Calculated properties

Crystal  Symmetry  Case  Theory  Remark  Result
InAlP₂  P4̄m2, no. 115  palladium substituting for indium (Pd_In)  G₀W₀@r²SCAN + r²SCAN relaxation energies  less sure for a partly filled d or f shell; not converged with the cell's size; not checked against measurements  E(+/0) - E_VBM 0.43 eV
amorphous SiO2 with one OH group to six Si (modelled as Si36O75H6)  -  reaction Si-OH + CH3OH → Si-OCH3 + H2O of one molecule with one Si-OH bond, at one 1.61 Å bond picked as typical, with the attacked Si bonded to 4 O, and the leaving O to 1 H and 1 Si at an angle of 127° to the bond, with the molecule beside it, before it reacts  r²SCAN+rVV10  the glass is a bond-switching model  net Bader charge of the silicon atom under attack 3.26 e; Bader charge of the leaving oxygen -1.47 e; Bader charge on the O atom of the molecule -1.18 e; Bader charge q(H) of the transferred atom 0.62 e
pristine Pt(111)  -  band of the antisymmetric Ru-O stretch of O bonded to Pt and Ru (one mode per cell) at the reacting site after the step RuO4 → RuO3* + O*, 1.1 nm² cell  rev-vdW-DF2  such values missed their lab check in r2SCAN+rVV10; the product may have lower forms  vibrational frequency in the harmonic approximation 700 cm⁻¹
free-standing α-PbO₂-type (Pbcn) SnO₂(001) slab with 6 cation layers  -  indexed on a 4.7 × 5.7 × 5.2 Å cell, 2×1 cell, with 3 HF taken up on each face per 54 Å² cell  r²SCAN+rVV10  not checked against measurements  bond length averaged over surface fluorine atoms attached to 1 cation 1.97 angstrom; mean net atomic charge from Bader analysis for surface fluorine bound to 1 cation -0.74 e; average bond length of 2-fold coordinated surface O 1.95 angstrom; average net atomic charge (Bader) of surface oxygen with 2 cation neighbors -1.24 e; average bond length of 3-fold coordinated surface O 2.08 angstrom; average net atomic charge (Bader) of surface oxygen with 3 cation neighbors -1.29 e
wurtzite aluminium nitride  P6₃mc, no. 186  hafnium–zirconium complex (Hf_Al–Zr_Al), charge +1, spin 1/2, about C1 symmetry, nucleus: Zr with 4 N at 2.04 to 2.10 Å, part of the defect and with the most spin  hybrid DFT (HSE06)  not checked against measurements  C_Q(⁹¹Zr) 38.0 MHz; EFG asymmetry (V_xx − V_yy)/V_zz 0.54
WC (tungsten monocarbide)  P6̄m2, no. 187  antimony diffusion by exchange with a vacancy, on C's site, paired with a vacancy of C  DFT (r2SCAN)  not checked against measurements  impurity–vacancy binding energy (positive if attractive) 0.26 eV
C (carbon)  Fd3̄m, no. 227  Bi_C at the (111) intrinsic stacking fault, charge 0, with its carrier, as in a heavily doped crystal  PBEsol on r²SCAN geometries  not checked against measurements  segregation energy at the site closest to the fault plane (negative = bound) -1.102 eV
bare hexagonal La2O3(0001)  -  C atom (in C4F3; bonded to F and C, and to O of the surface; C-F 1.33 Å, C-C 1.46 Å, C-surface O 1.21 Å) of reacted hexafluorobutadiene (split into 3 × F (on La) and C4F3 (on La and O)), coverage 0.83 per nm²  r²SCAN+rVV10  other products may be lower  height above the topmost non-hydrogen atom of the adsorbate-free surface 2.6 angstrom
gaseous BiF  -  name: bismuth monofluoride  G0W0@ωB97X-D3(BJ)//ωB97X-D3(BJ)  not checked against measurements  ionization energy of occupied level 1, counted from the highest, degenerate levels grouped 8.7 eV; ionization energy of occupied level 2, counted from the highest, degenerate levels grouped 13.2 eV; ionization energy of occupied level 3, counted from the highest, degenerate levels grouped 13.4 eV; ionization energy of occupied level 4, counted from the highest, degenerate levels grouped 13.7 eV; ionization energy of occupied level 5, counted from the highest, degenerate levels grouped 13.8 eV; ionization energy of occupied level 6, counted from the highest, degenerate levels grouped 18.0 eV
InAl3As4  P-43m  Mg on Al's site, an ordered alloy  DD-RSH-CAM  this method missed its lab check  highest thermodynamically stable charge state 0.00 e; lowest charge state that is stable -1 e
clean TiN(100)  -  Ga atom (in C2H6Ga; bonded to 2 C, and to N and Ti of the surface) of the adsorbed product of the step GaMe3 → GaMe2* + Me*, coverage 0.86 per nm²  PBEsol ΔSCF on r²SCAN+rVV10 geometries  not checked against measurements; the program warned about the relaxation's electronic state; the product may have lower forms  work-function-corrected Ga 2p3/2 core-level shift relative to Ga bonded to 3 C in gaseous GaMe3 (adsorbate-free surface Φ added) -3.98 eV
HfO2  Pca21  Sc on Hf's site next to Ta on Hf's site, charge +1, spin 1/2, about C1 symmetry, nucleus: O with 3 Hf at 2.04 to 2.15 Å, 2.75 Å from the atom with the most spin  r²SCAN on HSE06 geometries  the electron may be partly the host's own; in a test radical the isotropic part was over 25% off the all-electron value  ¹⁷O hyperfine coupling (A_xx + A_yy + A_zz)/3 -5.71 MHz; ¹⁷O anisotropic HFCC A_aniso (A∥ = A_iso + 2A_aniso) -5.05 MHz
the reaction CH3OH* → CH3* + OH* on Ru(0001) precovered with 1.9 chd per nm²  -  1.59 nm² cell, chd: 1,3-cyclohexadiene  optB88-vdW//rev-vdW-DF2  the same calculation in rev-vdW-DF2 missed its lab check on clean surfaces' barriers; a structure isn't fully relaxed  forward barrier E_a,fwd, referenced to the adsorbed reactant 1.47 eV; reverse E_a relative to isolated adsorbed products 2.24 eV; E_a,app (from the gas-phase reactant) 0.72 eV
amorphous 1:4:1 indium-gallium-zinc oxide  -  O atom (bonded to 1 In and 2 Ga; 3.44 Å from the defect) at an O vacancy holding one H (charge -1; as H on metal; the missing O was bonded to 3 Ga; nearest metals Ga at 1.7 Å, Ga at 1.7 Å, Ga at 1.7 Å, Ga at 3.5 Å and Ga at 3.7 Å)  HSE06 on r²SCAN geometries  such values missed their lab check; a learned potential made the glass; metals trap two of the electrons, and in HSE06 such forms are almost never as stable as charge +1  ¹⁷O QCC (C_Q) 5.29 MHz
an extra Ge atom in phosphosilicate glass with one P to eight Si  -  charge +2, Fermi level at mid-gap, mean over cells' lowest sites  DD-PBE0 on r²SCAN geometries  not checked against measurements; the glass is a bond-switching model  incorporation energy relative to an isolated Ge atom -2.02 eV
zinc-blende indium monophosphide  F4̄3m, no. 216  nitrogen–phosphorus complex (N_P–P_In), charge +1, spin 1/2, about C3v symmetry, nucleus: In with 1 N at 2.21 Å and 3 P at 2.56 to 2.58 Å, 2.21 Å from the atom with the most spin, mean of 3 alike  hybrid DFT (HSE06)  this charge is never the stable one; the isotropic part lacks core polarization  ¹¹⁵In HFC tensor principal value closest to zero -159 MHz; indium-115 hyperfine tensor eigenvalue with the second-largest absolute value -164 MHz; largest-magnitude principal value of the ¹¹⁵In hyperfine tensor -174 MHz
elementary step AlH(CH₃)₂* → Al(CH₃)₂* + H* on IrAl(110) (Al/Ir termination, Ir precoverage 15.6 nm⁻²)  -  1.02 nm² cell  r²SCAN+rVV10//rev-vdW-DF2  the same calculation in rev-vdW-DF2 missed its lab check on clean surfaces' barriers; an adsorbed state may be short-lived  reverse E_a relative to isolated adsorbed products 0.62 eV
monoclinic gallium sesquioxide  -  barium substituting for gallium (Ba_Ga), tetrahedral Ga site, charge -1, no free-carrier scattering, 1e20 defects/cm³, averaged over directions  r²SCAN + T-matrix and Boltzmann transport  this method missed its lab check on dopants that give free carriers; the defect's scattering is probably a little low  κ_L (300 K, defect IFC perturbation only) 11.6 W m⁻¹ K⁻¹
BH₂ on Rh(211) with 5.6 preadsorbed Cl atoms per nm²  -  1.07 nm² cell  RPBE//rev-vdW-DF2  the same calculation in rev-vdW-DF2 missed its lab check on clean surfaces  formation energy (reference species: BH₃(g), H₂(g)) -1.18 eV; change in adsorption energy relative to the clean surface (positive = weaker binding) 0.88 eV
Cl abstraction from adsorbed SiCl₃N(C(CH₃)(NCH₃))(CH₃), giving SiCl₂N(C(CH₃)(NCH₃))(CH₃)* and Cl*, on Ni/Si-terminated NiSi(010) (axes b < a < c)  -  -  rev-vdW-DF2  the saddle is mainly another motion than the bond's breaking  d_TS(Si-Cl), breaking bond 2.11 angstrom; magnitude of the TS imaginary frequency with the slab atoms held fixed 124 cm⁻¹; net Bader charge of the adsorbate at the transition state -1.44 e; ZPE correction to the forward barrier -0.01 eV
As₂Se₃ in non-crystalline form  -  reaction Se-Se + H2 → Se-H + H-Se of one molecule with one Se-Se bond, at one 2.36 Å bond picked as typical, with the attacked Se bonded to 1 Se and 1 As, and the leaving Se to 1 Se and 1 As at an angle of 108° to the bond  r²SCAN+rVV10  not checked against measurements; a learned potential made the glass  ΔE(free molecule + empty glass → pre-reaction complex) 0.55 eV
monoclinic zirconium(IV) oxide  P2₁/c, no. 14  barium substituting for zirconium (Ba_Zr), net spin 1 μB at charge -1 and 0 μB at charge -2  DD-r²SCAN  one charge is never the lowest (negative U); the host also self-traps holes; such values missed their lab check  full width at half maximum of the emission band at 0 K for hole capture at charge -2 0.45 eV
antipolar orthorhombic (Pbca) HfO2 with Ga on 9.38% of the cation sites and P on 9.38% of the cation sites  -  stress-free, one quasi-random Hf26Ga3P3O64 cell  r²SCAN+rVV10  -  cell volume per cation 32.76 Å3
gas-phase dissociative electron attachment e⁻ + 4-MeOC6H4NH2 → C6H6N⁻ (SMILES Nc1cc[c]cc1) + OCH3  -  parent molecule: 4-methoxyaniline  CCSD(T)//ωB97X-D3(BJ)  not checked against measurements  thermodynamic threshold energy at 0 K 3.26 eV